Computed values

Formula & Symmetry & System & Theory & Remark & Substitution energy E$_{sub}$ [eV] \\
\hline
rock-salt NbC & - & Si$_\text{Nb}$, 1 out of 16 & vdW-DF3-opt2 & doubtful: it includes the strain energy of another functional's geometry & 3.59 \\
Zr$_5$Co$_2$Ga & I4/mcm & Pb$_\text{Ga}$, 1 out of 4 & optB88-vdW & doubtful: it includes the strain energy of another functional's geometry & 0.81 \\
La$_3$YPt$_8$ & Cm & Cu$_\text{Pt}$ (site 1 of 4), 1 out of 24 & r2SCAN+rVV10 & - & 1.15 \\
InGa$_4$Al$_3$P$_8$ & Pm & Sn$_\text{Ga}$ (site 3 of 3), 1 out of 8 & HSE06 & doubtful: it includes the strain energy of another functional's geometry & 2.09 \\
Ag$_3$Te & Pm-3m & Pb$_\text{Ag}$, 1 out of 24 & HSE06 & doubtful & 0.41 \\
Ga$_7$P$_3$As$_4$ & Imm2 & Be$_\text{Ga}$ (site 4 of 7), 1 out of 14 & r2SCAN+rVV10 & - & 0.92 \\
Ag2CdSiS2Se2 & C2 & Zn substituting for Ag, 1 in 8 & r2SCAN+D3(BJ)-ATM & - & 0.32 \\
Sc4ZrZn & P4/mmm & Au substituting for Zn, 1 in 4 & LDA & doubtful: it includes the strain energy of another functional's geometry & -0.84 \\
K2TaSnO6 & Fm-3m & Ge substituting for Sn, 1 in 4 & r2SCAN & - & 0.81 \\
tetragonal BaTiO$_3$ & - & Sr$_\text{Ba}$, 1 out of 8 & mBEEF & doubtful: it includes the strain energy of another functional's geometry & -0.15 \\
chalcopyrite MgSiP$_2$ & - & Ir$_\text{Si}$, 1 out of 10 & r2SCAN & - & 1.73 \\
α′-Ag$_3$In & - & Ti$_\text{In}$, 1 out of 8 & LDA & doubtful: it includes the strain energy of another functional's geometry & 0.54 \\
wolframite-type GaTaO$_4$ & - & Bi$_\text{Ta}$, 1 out of 8 & SevenNet-l3i5 (machine-learned potential) & - & 7.71 \\
ZrRhAu & I4mm & Cu$_\text{Rh}$, 1 out of 9 & vdW-DF3-opt1 & doubtful: it includes the strain energy of another functional's geometry & 0.28 \\
Cd4HgSTe4 & R3m & P substituting for S, 1 in 4 & r2SCAN+rVV10 & - & 2.06 \\
HfTi$_4$Te$_{10}$ & P-3m1 & S$_\text{Te}$ (site 5 of 5), 1 out of 30 & rVV10 & - & -1.07 \\